Computed values

bare Mo(110), band of the bend of CH bonded to two C and two Mo (mixed with the C-C stretch of CH bonded to two C and Mo; C-C stretch of CH bonded to two C and two Mo; the 2nd highest in wavenumber of 7 such; one mode per cell) at the reacting site after the step RuCp2 → Ru(C5H5)* + C5H5*, 1.1 nm² cell by rev-vdW-DF2 (remark: not checked against measurements; the product may have lower forms) -> infrared intensity (per cell, field normal to the surface) 0.0 km/mol
zincblende InP [#216], O-O pair (O_P–O_P), charge +1, spin 1/2, about Cs symmetry, nucleus: P with 4 In at 2.56 to 2.57 Å, 6.65 Å from the atom with the most spin, mean of 2 alike by PBEsol on HSE06 geometries (remark: this charge is never the stable one; the isotropic part lacks core polarization; in a test radical the isotropic part was over 25% off the all-electron value) -> isotropic ³¹P hyperfine coupling a 12.4 MHz, axial ³¹P hyperfine coupling b (A∥ = a + 2b) 4.44 MHz
theta-Al2O3, vacancy-F pair (Va_O–F_O), charge 0, spin 1/2, on the O site with 3 Al at a mean 1.83 Å and the O site with 3 Al at a mean 1.79 Å, about C1 symmetry, nucleus: Al with 2 O at 1.82 to 1.85 Å and 1 Al at 2.46 Å, with the most spin by PBEsol on HSE06 geometries -> quadrupole coupling eQVzz/h of ²⁷Al 20.6 MHz, net spin on the atom (in its Voronoi cell) 0.253 electrons
decomposition of HCOOH* into CHOH* and O* over Rh(211) with MeCp preadsorbed at 1.7 × 10¹⁴ cm⁻², in-plane cell area 1.78 nm² by RPBE//rev-vdW-DF2 (remark: the layer has a lower arrangement that the search missed; the clean surface's cell may differ in width) -> energy of the transition state less that on the clean surface, both relative to the gas 0.00 eV
monoclinic HfO2 [#14], S-Nb pair (S_O–Nb_Hf), charge -1, spin 1, on the O site with 3 Hf at a mean 2.08 Å, about C1 symmetry, nucleus: Hf with 6 O at 2.04 to 2.34 Å and 1 S at 2.37 Å, 4.41 Å from the atom with the most spin by PBEsol on HSE06 geometries -> net spin on the atom (in its Voronoi cell) 0.027 electrons
the reaction AlH(acac)* → Al(acac)* + H* on Al-terminated Ni2Al3(10-11), acac: acetylacetonate by harmonic transition-state theory on optB88-vdW//rev-vdW-DF2 (remark: the same calculation in rev-vdW-DF2 missed its lab check on barriers; an earlier saddle may be higher) -> log10 of the forward rate constant in s⁻¹ (200 °C) 7.6, log10 of the forward rate constant in s⁻¹ (300 °C) 8.6, log10 of the forward rate constant in s⁻¹ (400 °C) 9.3, log10 of the backward rate constant in s⁻¹ (300 °C, per site at unit coverages) 10.3
aqueous conversion of [MoO2(C3H2O4)(C3H3O4)(H2O)]⁻ (distorted octahedral, singlet, ligand bound by 3 carboxyl O, protonated at carboxyl O) to [MoO2(C3H2O4)(C3H3O4)]⁻ (octahedral, singlet, ligand bound by 4 carboxyl O, protonated at carboxyl O), balanced by liquid water; ligand, in any protonation state: malonate by LC-ωPBE-D3(BJ)/SMD//B3LYP-D4 with no outer waters (remark: not checked against measurements) -> standard Gibbs energy change at 25 °C -6.8 kJ/mol
Si(100)-(2×1), with one F on each dimer atom, C atom (in C4H10Al; bonded to 3 H and C; one of 2 alike) of reacted AlEt3 (split into C4H10AlF (with F from the slab, on F) and C2H5 (on Si)), coverage 0.85 per nm² by r2SCAN ΔSCF on r2SCAN+rVV10 geometries (remark: not checked against measurements; other products may be lower) -> core-level C 1s binding-energy shift (relative to C bonded to 3 H and C in gaseous AlEt3) -0.27 eV, initial-state part of the C 1s shift (relative to C bonded to 3 H and C in gaseous AlEt3) 0.88 eV, final-state (screening) part of the C 1s shift (relative to C bonded to 3 H and C in gaseous AlEt3) -1.15 eV